Computed values

When barium rhodium oxide (Ba4RhO) (P2/m, #10) is calculated with r2SCAN meta-GGA, the lattice constant a is 7.307 Å, the lattice parameter b is 4.293 Å and the c lattice constant is 7.493 Å.
We ran r2SCAN meta-GGA on Ge substituting for Si in V4SiSb2 (C2/c) (1 in 4) and found that its lattice constant a is 10.90 Å, its lattice parameter b is 9.851 Å, its c lattice constant is 4.674 Å, its average bond length at the dopant site (10 nearest neighbors) is 2.481 Å and its volume change per atom is 0.448 %.
When Ga5In2As6Sb (Imm2, #44) is calculated with r2SCAN meta-GGA, the lattice constant a is 4.134 Å, the lattice parameter b is 4.144 Å and the c lattice constant is 41.13 Å.
When tungsten substituting for zirconium (W(Zr)) in C15 Co2Zr (site fraction 1/8) is calculated with r2SCAN meta-GGA, the lattice constant a is 6.806 Å, the average bond length at the dopant site (16 nearest neighbors) is 2.806 Å and the volume change per atom is -1.471 %.
We ran r2SCAN meta-GGA on gallium substituting for aluminum (Ga(Al)) (13-fold site) in Mn2FeAl3 intermetallic (P4/mmm, #123) (site fraction 1/12) and found that its lattice constant a is 2.826 Å, its c lattice constant is 9.761 Å, its average bond length at the dopant site (13 nearest neighbors) is 2.646 Å and its volume change per atom is 0.082 %.
When nickel substituting for palladium (Ni(Pd)) (4-fold site) in scandium iridium palladium silicide (Sc2IrPd3Si4) (C222, #21) (site fraction 1/9) is calculated with r2SCAN meta-GGA, the lattice constant a is 5.476 Å, the lattice parameter b is 5.477 Å, the c lattice constant is 10.50 Å, the average bond length at the dopant site (4 nearest neighbors) is 2.328 Å and the volume change per atom is -1.151 %.
We ran r2SCAN meta-GGA on Sr2Ca2Au intermetallic (C2/m, #12) and found that its lattice constant a is 8.390 Å, its lattice parameter b is 13.65 Å and its c lattice constant is 8.149 Å.
When Y2CoZn intermetallic (P4/mmm, #123) is calculated with DFT (PBEsol), the lattice constant a is 3.371 Å, the c lattice constant is 7.010 Å, the volumetric mass density is 6.298 g/cm^3, the nearest-neighbor distance averaged over all atoms is 2.919 Å and the min. internuclear distance is 2.877 Å.
We ran r2SCAN meta-GGA on Cu substituting for Pd (site 3 of 4) in Cr2MnPd9 (P4/mmm) (1 in 36) and found that its lattice constant a is 3.896 Å, its c lattice constant is 11.63 Å, its average bond length at the dopant site (12 nearest neighbors) is 2.712 Å and its volume change per atom is -0.495 %.
We ran DFT (PBEsol) on Re substituting for Fe in Fe3Ge (Pm-3m) (8.33% Re) and found that its lattice constant a is 3.620 Å, its average bond length at the dopant site (12 nearest neighbors) is 2.591 Å and its volume change per atom is 3.128 %.
We ran r2SCAN meta-GGA on zirconium tantalum germanide (Zr5TaGe4) (P4/m, #83) and found that its lattice constant a is 7.083 Å, its c lattice constant is 3.773 Å, its volumetric mass density is 8.136 g/cm^3, its nearest-neighbor distance averaged over all atoms is 2.688 Å and its average distance from Zr to its 4 nearest neighbors is 2.789 Å.
We ran r2SCAN meta-GGA on lead substituting for tantalum (Pb(Ta)) in titanium tantalum vanadium germanide (TiTaV2Ge2) (P4mm, #99) (site fraction 1/4) and found that its lattice constant a is 3.653 Å, its c lattice constant is 7.006 Å, its average bond length at the dopant site (5 nearest neighbors) is 2.786 Å and its volume change per atom is 3.570 %.
When Nb substituting for V in Mg3V2O8 (Cmce) (1 in 4) is calculated with r2SCAN meta-GGA, the lattice constant a is 6.057 Å, the lattice parameter b is 11.56 Å, the c lattice constant is 8.359 Å, the average bond length at the dopant site (4 nearest neighbors) is 1.855 Å and the volume change per atom is 2.331 %.
When TiHf2C2N (P3m1) is calculated with r2SCAN meta-GGA, the lattice constant a is 3.195 Å and the c lattice constant is 7.800 Å.
When NiAl6 (R-3) is calculated with r2SCAN meta-GGA, the lattice constant a is 7.292 Å and the c lattice constant is 6.715 Å.
We ran r2SCAN meta-GGA on germanium substituting for silicon (Ge(Si)) (site 2 of 3) in silicon carbide (C2, #5) (site fraction 1/15) (remark: doubtful: the cells may differ in a second way, such as a distortion that only some of them made, so their differences needn't come from the stated change) and found that its lattice constant a is 4.284 Å, its lattice parameter b is 14.05 Å, its c lattice constant is 2.938 Å, its average bond length at the dopant site (2 nearest neighbors) is 1.956 Å and its volume change per atom is 0.919 %.
We ran r2SCAN meta-GGA on bromine substituting for selenium (Br(Se)) (next to 3 Mg and 1 Zn) in magnesium cadmium zinc selenide (MgCd2ZnSe4) (P3m1, #156) (site fraction 1/16) and found that its lattice constant a is 4.243 Å, its c lattice constant is 13.95 Å, its average bond length at the dopant site (4 nearest neighbors) is 2.802 Å and its volume change per atom is 1.963 %.
When titanium substituting for palladium (Ti(Pd)) in B2 CuPd (Pm-3m, #221) (site fraction 1/16) is calculated with r2SCAN meta-GGA, the lattice constant a is 2.980 Å, the average bond length at the dopant site (8 nearest neighbors) is 2.597 Å and the volume change per atom is 0.021 %.
When Pd substituting for Cu in Pt5Cu2Ga (Pbam) (1 in 8) is calculated with r2SCAN meta-GGA, the lattice constant a is 5.412 Å, the lattice parameter b is 10.77 Å, the c lattice constant is 3.932 Å, the average bond length at the dopant site (12 nearest neighbors) is 2.758 Å and the volume change per atom is 0.731 %.
We ran r2SCAN meta-GGA on Ti4Rh5Cu intermetallic (P4/mmm, #123) and found that its lattice constant a is 3.129 Å and its c lattice constant is 14.62 Å.
When palladium substituting for ruthenium (Pd(Ru)) in RuRh4Al5 intermetallic (P4/mmm, #123) (site fraction 1/4) is calculated with r2SCAN meta-GGA, the lattice constant a is 2.981 Å, the c lattice constant is 14.89 Å, the average bond length at the dopant site (8 nearest neighbors) is 2.604 Å and the volume change per atom is 0.197 %.
We ran r2SCAN+D3(BJ) on 6R-tantalum(IV) sulfide and found that its lattice constant a is 3.339 Å and its c lattice constant is 35.81 Å. In experiments on it, a = 3.335, c = 35.85 Å (hR6, hexagonal cell).
When silicon substituting for antimony (Si(Sb)) (site 3 of 3) in ordered InAs0.5Sb0.5 (Pm, #6) (site fraction 1/6) is calculated with r2SCAN meta-GGA, the lattice constant a is 6.281 Å, the lattice parameter b is 4.432 Å, the c lattice constant is 13.37 Å, the average bond length at the dopant site (4 nearest neighbors) is 2.578 Å and the volume change per atom is -2.315 %.
When scandium substituting for magnesium (Sc(Mg)) (3-fold site) in magnesium boron nitride (P6_3/mmc, #194) (site fraction 1/18) is calculated with r2SCAN meta-GGA, the lattice constant a is 3.584 Å, the c lattice constant is 15.69 Å, the average bond length at the dopant site (3 nearest neighbors) is 2.075 Å and the volume change per atom is 0.789 %.